amorphous Si3N4 film surface with NH2 and NH site densities of 4.3 and 4.3 nm⁻², respectively, reaction N-H* + HfCp2Me2 → N-Hf(C5H5)Me2* + CpH (HfCp2Me2 = bis(cyclopentadienyl)dimethylhafnium), simulation cell cross-section 1.16 nm² by r²SCAN+rVV10 (remark: not checked against measurements; its edge-sharing tetrahedra may be unusually reactive; one patch of a glass that a learned potential made; the slab has a lower form) → E(adsorbed products) − E(separated reactants) 0.17 eV, ΔE_rxn (separated reactants → separated products) 0.52 eV, desorption energy of the gaseous by-product 0.35 eV
Si(100)-(2×1):H with one H per dimer atom, reaction Si-H* + MoCl5 → Si-MoCl4* + HCl, simulation cell cross-section 1.18 nm² by optB88-vdW//r²SCAN+rVV10 (remark: not checked against measurements) → E(adsorbed products) − E(separated reactants) -0.54 eV, ΔE_rxn (separated reactants → separated products) -0.35 eV, desorption energy of the gaseous by-product 0.19 eV
the reaction MoO2Cl* → MoOCl* + O* on Mo/Si-terminated tetragonal MoSi2(110) by RPBE//rev-vdW-DF2 (remark: this method puts whole depositions too far uphill) → energy change of the surface reaction, each species adsorbed on its own -0.26 eV
bare TiN(100) surface, reaction MeSH → SMe* + H* (by S-H scission, with the H going to the surface's N; MeSH = methanethiol), simulation cell cross-section 1.16 nm² by r²SCAN+rVV10 (remark: not checked against measurements) → E(adsorbed products) − E(separated reactants) -0.79 eV